## α-Fe, Mo at a substitutional site (Mo(Fe)), 1 out of 32
LDA results
spin polarization near E_F: 26.58 %
total magnetization of the cell: 64.02 Bohr magnetons
maximum local spin moment: 2.282 Bohr magnetons

## Ni₂Si in Pnma, neutral Ni-on-Si antisite (Ni(Si)), in the silicon-rich limit, using a cell of 24 atoms
PET-OMat-S (machine-learned potential) results
defect formation energy: 2.59 eV

## K2NiF4-type CdCl₄Rb₂(100) slab, 5.2 Å thick film
PBE results
remark: doubtful: it includes the strain energy of another functional's geometry
E_surf: 0.11 J m⁻²

## ordered Mg₂Si₀.₂₅Ge₀.₇₅ in Pm3̄m, Mg-site In (In(Mg)), 1 out of 16
vdW-DF-cx results
remark: doubtful: it includes the strain energy of another functional's geometry
substitution energy: 0.90 eV